Computed values

AM05 run on InGa2N2Sb in Cm (remark: doubtful: it includes the strain energy of another functional's geometry) finished: formation energy = 0.0 eV/atom